DFT results

Crystal & Symmetry & Case & Theory & Adsorption energy of SH by RPBE [eV] \\
\hline
BaCu9Ge4 & I4/mcm & (001) surface, slab: large & RPBE & -1.07 \\